Calculated properties

Within PBE0-D3(BJ)/SMD//B3LYP-D4 with no outer waters, the aqueous conversion of [LaF3(H2O)5] (distorted dodecahedral, singlet) to [LaF3(H2O)2] (square pyramidal, singlet) (reaction balanced with liquid water) (remark: not checked against measurements) is found to have a standard Gibbs energy change at 25 °C of -24.9 kJ/mol. the aqueous conversion of [Sc(H3SiO4)(H2O)5]²⁺ (octahedral, singlet, ligand bound by 1 O, protonated at O ×3) to [Sc(H3SiO4)(H2O)6]²⁺ (capped trigonal prismatic, singlet, ligand bound by 1 O, protonated at O ×3) (balanced by liquid water; ligand, in any protonation state: silicate) was studied in LC-ωPBE-D3(BJ)/SMD//B3LYP-D4 with no outer waters (remark: not checked against measurements), where its standard Gibbs energy change at 25 °C equals 18.8 kJ/mol. Within PBE0-D3(BJ)/SMD//B3LYP-D4 with no outer waters, the aqueous conversion of [WO3(C2H4NO2)(OH)]²⁻ (distorted octahedral, singlet, ligand bound by 1 amine N and 1 carboxyl O) to [WO2(C2H4NO2)(OH)3]²⁻ (octahedral, singlet, ligand bound by 1 amine N) (balanced by liquid water; ligand, in any protonation state: glycinate) (remark: not checked against measurements) is found to have a standard Gibbs energy change at 25 °C of 22.9 kJ/mol. Within LC-ωPBE-D3(BJ)/SMD//B3LYP-D4 with no outer waters, the aqueous conversion of [Hf(C2O4)(OH)3(H2O)]⁻ (distorted octahedral, singlet, ligand bound by 2 carboxyl O) to [Hf(C2O4)(OH)3(H2O)2]⁻ (pentagonal bipyramidal, singlet, ligand bound by 2 carboxyl O) (balanced by liquid water; ligand, in any protonation state: oxalate) (remark: not checked against measurements) is found to have a standard Gibbs energy change at 25 °C of 28.3 kJ/mol. Within PBE0-D3(BJ)/SMD//B3LYP-D4 with no outer waters, the aqueous conversion of [MoO2(C2H5O2)(OH)(H2O)] (distorted octahedral, singlet, ligand bound by 1 alcohol O and 1 alcohol OH, protonated at coordinated alcohol O) to [MoO2(C2H5O2)(OH)] (trigonal bipyramidal, singlet, ligand bound by 1 alcohol O and 1 alcohol OH, protonated at coordinated alcohol O) (balanced by liquid water; ligand, in any protonation state: ethylene glycol) (remark: not checked against measurements) is found to have a standard Gibbs energy change at 25 °C of -4.3 kJ/mol. Within ωB97M-V/SMD//B3LYP-D4 with no outer waters, the aqueous conversion of [Zn(C3H4N2)2(H2O)4]²⁺ (octahedral, singlet, ligand bound by 2 ring N, protonated at ring N ×2) to [Zn(C3H4N2)2(H2O)2]²⁺ (tetrahedral, singlet, ligand bound by 2 ring N, protonated at ring N ×2) (balanced by liquid water; ligand, in any protonation state: pyrazole) (remark: not checked against measurements) is found to have a standard Gibbs energy change at 25 °C of 9.8 kJ/mol. the aqueous conversion of [Co(HPO4)(H2O)5] (octahedral, quartet, ligand bound by 1 phosphoryl O, protonated at phosphoryl O) to [Co(HPO4)(H2O)4] (octahedral, quartet, ligand bound by 2 phosphoryl O, protonated at phosphoryl O) (balanced by liquid water; ligand, in any protonation state: phosphate) was studied in r²SCAN-D4/SMD//B3LYP-D4 with no outer waters (remark: not checked against measurements; a structure keeps a stray imaginary mode), where its standard Gibbs energy change at 25 °C equals 13.8 kJ/mol. Within ωB97M-V/SMD//B3LYP-D4 with no outer waters, the aqueous conversion of [In(HO2)(OH)(H2O)4]⁺ (octahedral, singlet, ligand bound by 1 O, protonated at O) to [In(H2O2)(OH)2(H2O)3]⁺ (octahedral, singlet, ligand bound by 1 OH, protonated at O and coordinated O) (balanced by liquid water; ligand, in any protonation state: peroxide) (remark: not checked against measurements) is found to have a standard Gibbs energy change at 25 °C of 9.8 kJ/mol. the aqueous conversion of [NbO(C6H5O2)(OH)2(H2O)] (distorted octahedral, singlet, ligand bound by 1 phenolic O and 1 phenolic OH, protonated at coordinated phenolic O) to [NbO(C6H5O2)(OH)2(H2O)2] (octahedral, singlet, ligand bound by 1 phenolic O, protonated at phenolic O) (balanced by liquid water; ligand, in any protonation state: catecholate) was studied in LC-ωPBE-D3(BJ)/SMD//B3LYP-D4 with no outer waters (remark: not checked against measurements), where its standard Gibbs energy change at 25 °C equals 12.2 kJ/mol. the aqueous conversion of [In(C5H10NO2S)(H2O)4]²⁺ (pentagonal bipyramidal, singlet, ligand bound by 1 amine N, 1 carboxyl O and 1 thioether S) to [In(C5H11NO2S)(OH)(H2O)4]²⁺ (octahedral, singlet, ligand bound by 1 carboxyl O, protonated at amine N) (balanced by liquid water; ligand, in any protonation state: L-methioninate) was studied in PBE0-D3(BJ)/SMD//B3LYP-D4 with no outer waters (remark: not checked against measurements), where its standard Gibbs energy change at 25 °C equals 6.0 kJ/mol. Within r²SCAN-D4/SMD//B3LYP-D4 with no outer waters, the aqueous conversion of [NbO(H2PO4)(OH)2(H2O)2] (distorted octahedral, singlet, ligand bound by 1 phosphoryl O, protonated at phosphoryl O ×2) to [NbO(H2PO4)(OH)2(H2O)] (octahedral, singlet, ligand bound by 2 phosphoryl O, protonated at phosphoryl O ×2) (balanced by liquid water; ligand, in any protonation state: phosphate) (remark: not checked against measurements) is found to have a standard Gibbs energy change at 25 °C of 15.1 kJ/mol. the aqueous conversion of [MoO2(C6H5O2)(OH)(H2O)] (distorted octahedral, singlet, ligand bound by 1 phenolic O and 1 phenolic OH, protonated at coordinated phenolic O) to [MoO2(C6H5O2)(OH)(H2O)2] (octahedral, singlet, ligand bound by 1 phenolic O, protonated at phenolic O) (balanced by liquid water; ligand, in any protonation state: catecholate) was studied in LC-ωPBE-D3(BJ)/SMD//B3LYP-D4 with no outer waters (remark: not checked against measurements), where its standard Gibbs energy change at 25 °C equals 22.5 kJ/mol. Within PBE0-D3(BJ)/SMD//B3LYP-D4 with no outer waters, the aqueous conversion of [TiO(CH4N2O)(OH)2(H2O)2] (distorted octahedral, singlet, ligand bound by 1 carbonyl O) to [Ti(CH4N2O)(OH)4] (trigonal bipyramidal, singlet, ligand bound by 1 carbonyl O) (balanced by liquid water; ligand, in any protonation state: urea) (remark: not checked against measurements) is found to have a standard Gibbs energy change at 25 °C of -18.6 kJ/mol. Within LC-ωPBE-D3(BJ)/SMD//B3LYP-D4 with no outer waters, the aqueous conversion of [Al(H2P2O7)(H2O)5]⁺ (octahedral, singlet, ligand bound by 1 phosphoryl O, protonated at phosphoryl O ×2) to [Al(H2P2O7)(H2O)4]⁺ (octahedral, singlet, ligand bound by 2 phosphoryl O, protonated at phosphoryl O ×2) (balanced by liquid water; ligand, in any protonation state: pyrophosphate) (remark: not checked against measurements) is found to have a standard Gibbs energy change at 25 °C of -21.7 kJ/mol. Within r²SCAN-D4/SMD//B3LYP-D4 with no outer waters, the aqueous conversion of [Ce(SO4)(OH)(H2O)6] (dodecahedral, doublet, ligand bound by 1 sulfuryl O) to [Ce(SO4)(OH)(H2O)4] (pentagonal bipyramidal, doublet, ligand bound by 2 sulfuryl O) (balanced by liquid water; ligand, in any protonation state: sulfate) (remark: not checked against measurements; Ce's f orbital was held fixed, which can move it by several kJ/mol) is found to have a standard Gibbs energy change at 25 °C of 3.2 kJ/mol. Within PBE0-D3(BJ)/SMD//B3LYP-D4 with no outer waters, the aqueous conversion of [Co(C2HO4)(H2O)5]⁺ (octahedral, quartet, ligand bound by 1 carboxyl O, protonated at carboxyl O) to [Co(C2HO4)(H2O)4]⁺ (octahedral, quartet, ligand bound by 2 carboxyl O, protonated at carboxyl O) (balanced by liquid water; ligand, in any protonation state: oxalate) (remark: not checked against measurements) is found to have a standard Gibbs energy change at 25 °C of -11.3 kJ/mol.